We ran CCSD(T)//ωB97X-D3(BJ) on the gas-phase dissociative ionization e⁻ + MeSO3H → SO2(OH) + CH3⁺ + 2 e⁻ (parent molecule: methanesulfonic acid) (remark: not checked against measurements) and found that its thermochemical threshold energy at 0 K is 13.13 eV.